DFT results

1. hexagonal ZrO: DFT-LDA density of states within about 0.4 eV of the Fermi level 0.110 states/eV per atom
2. Zr6PdBi2 in P31m, neutral V_Zr center (14-fold site), 27-atom cell: DFT (PBEsol) density of states within about 0.4 eV of the Fermi level 0.887 states/eV per atom
3. Hg2Sb2O7 in Fd-3m, neutral Hg-on-Sb antisite, 44-atom cell: DFT (PBEsol) density of states within about 0.4 eV of the Fermi level 0.347 states/eV per atom
4. A15 Nb3Si in Pm-3n, As_Si center, 1 in 8: HSE06 hybrid DFT density of states within about 0.4 eV of the Fermi level 0.833 states/eV per atom
5. Hf3VIr12 in P4/mmm: r2SCAN meta-GGA density of states within about 0.4 eV of the Fermi level 0.612 states/eV per atom
6. Ba2NiO4 in Fmmm: r2SCAN meta-GGA (remark: doubtful: a missing or small moment may come from starting with too little spin, or none) density of states within about 0.4 eV of the Fermi level 0.873 states/eV per atom
7. Hf2CoAl8 in P4/mmm, neutral V_Al center (site 2 of 3), 33-atom cell: r2SCAN meta-GGA density of states within about 0.4 eV of the Fermi level 0.341 states/eV per atom
8. 211 MAX phase Nb2AlC, Be_Al center, 1 in 8: DFT (PBEsol) density of states within about 0.4 eV of the Fermi level 0.368 states/eV per atom
9. Sr2Pt4Zn3Ga in C222, Al_Zn center (4-fold site), 1 in 9: DFT (PBEsol) density of states within about 0.4 eV of the Fermi level 0.348 states/eV per atom
10. In4Al4N2As5P in Cm: r2SCAN meta-GGA density of states within about 0.4 eV of the Fermi level 0.133 states/eV per atom, energy of mixing from In2Al2NAs3 and In2Al2NP3 in the Amm2 structure 3.538 meV/atom
11. La6Pd13Zn4 in Im-3m, In_Pd center (6-fold site), 1 in 26: r2SCAN meta-GGA density of states within about 0.4 eV of the Fermi level 0.367 states/eV per atom
12. YCu7O12 in Im-3: SOGGA11 density of states within about 0.4 eV of the Fermi level 0.416 states/eV per atom
13. ScZrRh6 in P4/mmm, neutral Rh vacancy (site 2 of 2), 32-atom cell: N12 density of states within about 0.4 eV of the Fermi level 0.997 states/eV per atom
14. Pd3Au12In in P4/mmm, Zn_Pd center (site 1 of 2), 1 in 6: vdW-DF3-opt1 density of states within about 0.4 eV of the Fermi level 0.342 states/eV per atom
15. IrCo2Al3 in P4/mmm, neutral Al_Co center, 24-atom cell: optB88-vdW density of states within about 0.4 eV of the Fermi level 0.396 states/eV per atom, spin polarisation near the Fermi level 6.72 %, net spin moment of the cell 1.501 μB, largest spin moment on one atom 0.376 μB
16. SrZn4Ge3 in P4/mmm: r2SCAN+rVV10+SOC density of states within about 0.4 eV of the Fermi level 0.203 states/eV per atom
17. PdCu6 in R-3m, Ag_Cu center (site 3 of 3), 1 in 24: DFT (PBEsol) density of states within about 0.4 eV of the Fermi level 0.303 states/eV per atom
18. NbCoGe in Pnma: vdW-DF3-opt1 density of states within about 0.4 eV of the Fermi level 0.624 states/eV per atom
19. Ti4MoRu3 in P4/mmm, Hf_Ti center (next to 8 Ru), 1 in 16: HSE06 hybrid DFT density of states within about 0.4 eV of the Fermi level 0.446 states/eV per atom
20. Zr3Co4Ge4 in C2/m: HISS density of states within about 0.4 eV of the Fermi level 0.320 states/eV per atom
21. L21 MnFe2Si, Li_Si center, 1 in 8: DFT (PBEsol) density of states within about 0.4 eV of the Fermi level 0.832 states/eV per atom, spin polarisation near the Fermi level 80.92 %, net spin moment of the cell 21 μB, largest spin moment on one atom 2.348 μB
22. IrNiCuGa3 in P4mm: r2SCAN meta-GGA density of states within about 0.4 eV of the Fermi level 0.295 states/eV per atom
23. NbNi3 in P63/mmc: r2SCAN+rVV10 density of states within about 0.4 eV of the Fermi level 0.566 states/eV per atom
24. CaCu8As4 in I4/m, neutral As-on-Cu antisite (9-fold site), 26-atom cell: HSE06 hybrid DFT density of states within about 0.4 eV of the Fermi level 0.198 states/eV per atom
25. Sc3RuGa2Al2Zn in Amm2: HSE06 hybrid DFT density of states within about 0.4 eV of the Fermi level 0.526 states/eV per atom, shear modulus (Hill average) 52.35 GPa, Young's modulus (Hill average) 133.7 GPa, highest zone-centre vibration of the computed cell 357.1 cm⁻¹, energy of mixing from Sc3RuGa2Al3 and Sc3RuGa2Zn3 in the P-62m structure 0.936 meV/atom, Poisson's ratio (Hill average) 0.277
26. CaZn2Al2 in Cmme: BEEF-vdW density of states within about 0.4 eV of the Fermi level 0.346 states/eV per atom
27. L12 Ni3Sn in Pm-3m, Al substituting for Sn, 1 in 8: LAK density of states within about 0.4 eV of the Fermi level 0.794 states/eV per atom
28. Sc4Pd2AgIn in R-3m, neutral V_Sc center (8-fold site), 32-atom cell: r2SCAN+SOC density of states within about 0.4 eV of the Fermi level 0.671 states/eV per atom
29. Ir2Ni4In2C in P4/mmm, neutral V_C center, 36-atom cell: r2SCAN+rVV10 (remark: doubtful: the average over energy may be far from the value at the Fermi level itself, and can even change the other way) density of states within about 0.4 eV of the Fermi level 0.696 states/eV per atom
30. CoIn6 in P4/mmm: DFT-LDA density of states within about 0.4 eV of the Fermi level 0.621 states/eV per atom
31. Sc3Rh4Ga in R-3m, Si_Ga center, 1 in 4: HSE06 hybrid DFT density of states within about 0.4 eV of the Fermi level 0.263 states/eV per atom
32. La4As3Se in P2/c, neutral Se vacancy, 32-atom cell: DFT-LDA density of states within about 0.4 eV of the Fermi level 0.361 states/eV per atom